First-principles data

the gas-phase dissociative electron attachment e⁻ + CF3NO → CF3⁻ + NO, parent molecule: trifluoronitrosomethane / r2SCAN-D4//ωB97X-D3(BJ) (remark: not checked against measurements) / Eth (thermochemical, 0 K): -0.02 eV
unimolecular decomposition of ZrBr₂(g) to ZrBr(g) and Br(g) / PBE0-D3(BJ)//ωB97X-D3(BJ) (remark: not checked against measurements; a ground state's spin is unsure) / BDE at 0 K: 4.62 eV
Ti-doped polar orthorhombic HfO₂ (Pca2₁) with Ti on 6.25% of cation sites, (001) layer biaxially strained by 0%, one Hf₃₀Ti₂O₆₄ quasirandom cell, no configurational averaging / r2SCAN+rVV10 (remark: not checked against measurements) / tr(ε^S)/3 (static, relative): 23.0 / film k value (static, out-of-plane, fixed strain): 23.6 / ε∞ (mean): 4.87 / clamped static relative permittivity along a (long axis): 20.3 / ε22(0), electronic plus ionic, at fixed strain: 25.3 / static dielectric constant parallel to the polarization axis c at constant strain: 23.6
oxygen atom at a regular site near the amorphous Al₂O₃/amorphous In₃GaZn₂O₈ interface, 3.2 Å into the amorphous Al2O3 from interface 2, total charge +1, reaction: O-H → H on another O, sought towards the channel's middle / r2SCAN + harmonic transition-state theory (remark: one path at one site in one model; the bonds that change differ from those named; the products have a lower arrangement; only H's modes are counted, with one too many at the saddle; no tunnelling; not checked against measurements) / reverse H/D kinetic isotope effect at 125 °C: 0.9 / reverse H/D kinetic isotope effect at 400 °C: 0.9
alpha-aluminum(III) oxide, magnesium interstitial, q = +2, n_def = 1 × 10²⁰ cm⁻³, no scattering by free carriers / r2SCAN + T-matrix and Boltzmann transport (remark: this method missed its lab check on dopants that give free carriers; the defect's scattering is probably a little low) / κL (⊥ c, 300 K): 32.1 W/m·K / lattice thermal conductivity along the c axis at room temperature: 32.8 W/m·K
amorphous InGaZnO4 (cooled at 3 K/ps), Zn atom (neighbours O at 1.92, 1.97, 1.97 and 2.12 Å; nearest metal Ga at 2.84 Å; 5.42 Å from the defect) at an O vacancy holding two H (charge +1; as H2; the missing O was bonded to 1 In, 1 Ga and 1 Zn; nearest metals In at 2.1 Å, Zn at 2.4 Å, Zn at 2.9 Å, Ga at 3.0 Å and Ga at 3.2 Å) / LAK on r2SCAN geometries (remark: not checked against measurements; a learned potential made the glass; it may ionize in a larger cell; the isotropic part lacks core polarization; this form is never the stable one in HSE06) / ⁶⁷Zn Fermi contact coupling constant: 9.8 MHz / ⁶⁷Zn hyperfine coupling Axx (smallest-magnitude principal value): 9.3 MHz / principal ⁶⁷Zn HFCC (middle in magnitude): 9.6 MHz / largest-magnitude principal value of the ⁶⁷Zn hyperfine tensor: 10.6 MHz
bare AlN(101̄0) with adsorbed AlMe2Cl, adsorbed as the whole molecule, 1.08 per square nanometre / r2SCAN+rVV10 (remark: at best metastable, as a reacted form is lower in r2SCAN+rVV10) / shortest bond from adsorbate Cl to surface Al: 2.36 Å / shortest bond from adsorbate C to surface Al: 2.09 Å / shortest bond from adsorbate Al to surface N: 1.82 Å / maximum change in Al–C bond length upon adsorption: 0.335 Å / maximum change in Al–Cl bond length upon adsorption: 0.244 Å / maximum change in C–H bond length upon adsorption: 0.015 Å
hydroxylated rutile SnO2(110), with 4.7 terminal OH and 4.7 bridging OH per nm², after adsorbing 6.2 HF per nm², surface unit cell of 1.29 nm² / r2SCAN+rVV10 (remark: sensitive to the slab's thickness) / mean Bader charge before modification of surface Sn bonded to 1 F of the added atoms: 2.60 e / mean Bader charge of surface Sn bonded to 1 added F, after modification: 2.66 e / avg. Sn-O back bond length, surface before modification, intact bonds, surface Sn with 1 added F: 2.078 Å / mean Sn–O back-bond length after modification, intact back bonds of surface Sn bonded to 1 added F: 2.067 Å
an extra Al atom in amorphous Na2Si2O5, charge 0, mean over cells / HSE06 on r2SCAN geometries (remark: not checked against measurements; a learned potential made the glass; charge or spin leaves the guest in some cells; a saddle is unconfirmed; a lower path may be missing) / overall barrier to travel 10 Å from the most stable position: 4.01 eV
Si₂Ge≡Si• defect at a HfO₂/SiO₂ dielectric on Si₀.₇₅Ge₀.₂₅(001) pseudomorphic to Si, 0.4 Å into the Si0.75Ge0.25 from interface 1, the upper (001) face of Si0.75Ge0.25 against SiO2, total charge 0, reaction: among the atoms of Si• + HF, a step that breaks Ge-Si, Hf-F and O-H and forms Si-F and Si-H / LC-ωPBE (remark: one path at one site in one model; a more direct path may be much lower; not checked against measurements) / apparent activation energy relative to the separated neutral dangling bond and gas-phase HF: 1.26 eV
reaction Sc(cyclo[CCHCHCHCH])* → Sc* + cyclo[CCHCHCHCH]* on Al/Sc-terminated Al3Sc(111) precovered with 13.8 Al per nm², 1.16 nm² surface supercell / optB88-vdW//rev-vdW-DF2 (remark: the same calculation in rev-vdW-DF2 missed its lab check on clean surfaces' barriers; the surface itself rearranges; DFT didn't follow the whole path) / ETS − EIS, with the adsorbed reactant as initial state: 2.49 eV
Ru + Te system (two neutral atoms in free space), different orbitals for different spins, lowest state found / scalar-relativistic r2SCAN / ⟨S**2⟩ at r = 0.8 Å: 2.01 / ⟨S**2⟩ at r = 0.9 Å: 2.01 / ⟨S**2⟩ at r = 1 Å: 2.01 / ⟨S**2⟩ at r = 1.1 Å: 2.01 / ⟨S**2⟩ at r = 1.2 Å: 2.04 / ⟨S**2⟩ at r = 1.3 Å: 2.07
a-InGaZnO (In:Ga:Zn = 2:2:1), In atom (bonded to 5 O; 2.60 Å from the defect) at interstitial H (charge +1; as a hydroxyl; nearest metals In at 2.4 Å, In at 2.6 Å, Ga at 2.7 Å, In at 3.1 Å and In at 3.3 Å) / r2SCAN (remark: not checked against measurements; a learned potential made the glass; includes a lasting rearrangement of the glass; without the cell's charged background, about 0.2 eV higher per unit of positive charge; with the core hole its sign may differ) / In 1s binding energy shift in the initial-state approximation, relative to the In mean in the pristine film: 0.55 eV / defect-induced initial-state shift in the In 1s binding energy of the same atom: 0.07 eV
amorphous HfO₂ with 6.7 OH groups/nm², N atom (bonded to N, and to Hf of the surface) of intact adsorbed N2O, adsorbed at a surface density of 0.84 × 10¹⁴ per cm² / PBEsol ΔSCF on r2SCAN+rVV10 geometries (remark: not checked against measurements; one small patch, and a learned potential made the glass; less sure, as electrons probably drifted into a level that the hole pulls down) / ΔEB(N 1s) relative to N-bound N in N₂O gas: -1.94 eV
amorphous Ga-Zn-O with Ga:Zn = 1:2, Zn atom (bonded to 4 O; 3.94 Å from the defect) at interstitial H (charge -1; as a hydroxyl; nearest metals Zn at 2.4 Å, Ga at 2.5 Å, Zn at 2.5 Å, Zn at 2.5 Å and Ga at 3.0 Å) / r2SCAN (remark: such values missed their lab check; a learned potential made the glass; metals trap two of the electrons, and in HSE06 such forms are almost never as stable as charge +1; the sign means little, as η is near 1) / ⁶⁷Zn quadrupole coupling constant (C_Q): -24.9 MHz / η (EFG): 0.96
transition state of the gas-phase protolysis SiH3N(CH3)2 + CH3OH → SiH2(N(CH3)2)(OCH3) + H2, along the singlet reaction coordinate / ωB97X-D3(BJ) / forming H-H bond distance: 1.14 Å / Mayer bond index of the incipient H–H bond: 0.37
clean Si-Co-Si trilayer-terminated CoSi₂(111), N atom (bonded to 2 H and C, and to Si of the surface) of intact adsorbed aniline, adsorbed at a surface density of 0.91 × 10¹⁴ per cm² / r2SCAN+rVV10 / bonded N–H distance: 1.02 Å / bonded N–C distance: 1.45 Å / N(adsorbate)-Si(surface) bond distance: 1.99 Å / height above the topmost non-hydrogen atom of the adsorbate-free surface: 1.9 Å
substitutional molybdenum impurity on a host site 2.3 Å below the stepped (101̄5) face of ruthenium / rev-vdW-DF2 (remark: this method missed its lab check on pure metals) / substitution energy E_sub (Mo on the Ru site, elemental solid reference states): -0.59 eV / segregation energy E_seg with respect to the same type of site at a depth of 3.9 Å (negative if this site is favoured): -0.23 eV
SrTiO₃ in the perovskite structure with 1 H_i and 1 Ti-site In per 8 f.u., most stable configuration found, fully relaxed, P1 symmetry, pseudocubic a ≤ b ≤ c, clamped single-domain values at 0 K / r2SCAN+rVV10 with PBEsol's Born charges and ε∞ (remark: this method missed its lab check; the cell is polar, so this may be a frozen ferroelectric's response; omits the quantum motion that keeps real SrTiO3 non-polar) / large-signal permittivity along b over ±1 MV/cm: 98.6 / P_ind along b (E = 1 MV/cm, stiffer sense): 7.97 μC/cm² / energy stored per unit volume in a 1 MV/cm field along the stiffer of the ±b directions: 3.35 J/cm³ / b-axis polarisation at 1 MV/cm relative to zero field (softer sense): 9.32 μC/cm² / charged energy density for a b-axis field of 1 MV/cm with the dielectrically softer polarity: 3.92 J/cm³
H2O/2OH defect from one additional water molecule in amorphous In-Ga-Zn-O (cation composition 1:4:1), at a site beside a void where it rests at charge 0 as two hydroxyls, with O bonded to Ga at 1.97 Å, In at 2.19 Å, and O bonded to Ga at 1.97 Å, Ga at 2.04 Å, Zn at 2.44 Å, Fermi level at the conduction band minimum, against water vapour / r2SCAN (remark: a learned potential made the glass; not checked against measurements, and a related check on crystals missed; without dispersion; one site in one model; includes a lasting rearrangement of the glass) / defect formation energy E^f[X^q] for q = 0: -0.87 eV
clean Mo(110), reaction MoO2Cl2 → MoO2Cl* + Cl* at a full inhibitor layer of benzenethiol (bound by PhSH → C6H5* + S* + ½ H2; 2.0 per nm²), surface cell area 1.54 nm², p = 10 Pa / transition-state theory on r2SCAN+rVV10 (remark: not checked against measurements; an upper limit; with estimated vibrations) / decadic logarithm of the reaction probability per incident molecule at 400 °C: 0.0
Ni₂Si₂Y (I4/mmm) / RPBE (remark: not checked against measurements) / Fermi surface area (both spin channels included): 29.3 Å⁻² / mean Fermi velocity vF: 5.00 ×10⁵ m/s / N(EF): 0.700 states/(eV atom)
zinc blende Al0.83Sc0.17N with Y on 16.7% of the cation sites, stress-free, one quasi-random Al32Sc8Y8N48 cell / r2SCAN+rVV10 / effective coordination number of nitrogen: 3.7 / average bond length of N: 1.963 Å
tungsten silicide (I4/mmm), solute Au atoms, chemical-potential range limited by precipitation of the pure elements or by vacancies forming spontaneously, without other compounds as competing phases / r2SCAN (remark: not checked against measurements; may not be converged with the cell's size; this route is in doubt) / equilibrium interstitial diffusion activation energy Q in the W-rich limit, measured from its lowest-energy site: 5.89 eV / equilibrium interstitial diffusion activation energy Q in the Si-rich limit, measured from its lowest-energy site: 5.42 eV